Simulation summary

With r2SCAN+rVV10, we obtain for a-As$_{15}$Sb$_{19}$Se$_{66}$ (remark: a learned potential made the glass; its conductivities tend to be high) a minimum thermal conductivity κ$_{min}$ at 300 K from the Cahill model of 0.27 W/m-K, a high-temperature limit of the Cahill-Pohl minimum thermal conductivity of 0.27 W/m-K, a compressional wave velocity of 2.27 km/s and a shear sound velocity of 1.20 km/s.

With r2SCAN+rVV10, we obtain for a-(Ta$_{2}$O$_{5}$)$_{0.54}$(Nb$_{2}$O$_{5}$)$_{0.46}$ (remark: a learned potential made the glass; the cells have voids) a minimum thermal conductivity κ$_{min}$ at 300 K from the Cahill model of 0.71 W/m-K, a high-temperature limit of the Cahill-Pohl minimum thermal conductivity of 0.76 W/m-K, a compressional wave velocity of 3.94 km/s and a shear sound velocity of 2.19 km/s.